r2SCAN+rVV10 predicts that the band of the Si-O stretch of OH bonded to Si (the lower in wavenumber of 2 such; 2 modes per cell) at the reacting site after the step O-H* + Mo(NMe2)4 → O-Mo(NMe2)3* + HNMe2 on hydroxylated α-cristobalite SiO2(101) (single silanols, 4.9 OH/nm²) (cell area 1.6 nm²) (remark: not checked against measurements; the product may have lower forms) has an infrared band strength per cell for out-of-plane polarisation of 57 km/mol.
r2SCAN molecular dynamics predicts that the recoil ejection of HfS from the surface of initially bare monoclinic HfO2(-111), then modified (O replaced by S: 5.3 per nm²) (kick along the outward normal to the group HfS as a whole with ligands that it shared with its neighbours, which has 3 Hf-O, 2 Hf-S and 1 S-Hf bonds to the surface and whose Hf lies 1.44 Å below the highest atom, 1.31 nm² cell at 0 K) (remark: not checked against measurements; may be off, as the trajectory didn't conserve energy well; it passes close to another atom; the threshold for a recoil of one of its atoms alone could be quite different) has an ejection threshold energy, Hf leaving as HfS2 of 18.8 eV.
PBEsol on HSE06 geometries gives the complex formed by F replacing O and F replacing O in θ-alumina (charge +1, spin 1/2, on the O site with 3 Al at a mean 1.83 Å and the O site with 3 Al at a mean 1.79 Å, about C1 symmetry, nucleus: O with 4 Al at 1.79 to 2.00 Å, 3.27 Å from the atom with the most spin) (remark: this charge is never the stable one) an isotropic hyperfine interaction with the oxygen-17 nucleus of -48.3 MHz, an axial component of the ¹⁷O hyperfine tensor, (A∥ − A_iso)/2 of -5.03 MHz, a ¹⁷O quadrupolar coupling constant C_Q of -0.99 MHz and a Voronoi spin population of the atom of 0.042 electrons.